At the hybrid DFT (HSE06) level, ScY3Sb3Te [Amm2] (remark: doubtful: it includes the strain energy of another functional's geometry) shows a mixing energy relative to Sc4Sb3Te and Y4Sb3Te in the Cmmm structure of 12.97 meV/atom.